When a surface Co atom (bonded to 7 Si, and to Zr of the adsorbate; 0.4 Å below the adsorbate-free surface's top heavy atom) beside intact adsorbed ZrCl4 on bare CoSi2(111), ending in a Si-Co-Si trilayer (coverage 0.91 per nm²) is calculated with PBEsol ΔSCF on r2SCAN+rVV10 geometries (remark: its lab check passed, but had no case like this; its calibration, in a metal, may not carry over; at best metastable, as a reacted form is lower), the Co 2p3/2 core-electron binding energy (CEBE) from EF on a scale anchored to one measured line is 778.73 eV.
When the CH3 overlayer on C54 TiSi2(131) (mixed Si/Ti termination, a < b < c) (simulation cell of 1.11 nm² in the surface plane) is calculated with RPBE//rev-vdW-DF2 (remark: not checked against measurements), the average adsorption energy per adsorbate at a coverage of 0.9 nm⁻² (negative if bound) is -1.80 eV, the average adsorption energy per adsorbate at a coverage of 2.7 nm⁻² (negative if bound) is -1.77 eV, the average adsorption energy per adsorbate at a coverage of 5.4 nm⁻² (negative if bound) is -1.71 eV, the average adsorption energy per adsorbate at a coverage of 7.2 nm⁻² (negative if bound) is -1.58 eV, the average adsorption energy per adsorbate at a coverage of 8.1 nm⁻² (negative if bound) is -1.49 eV and the average adsorption energy per adsorbate at a coverage of 9.0 nm⁻² (negative if bound) is -1.37 eV.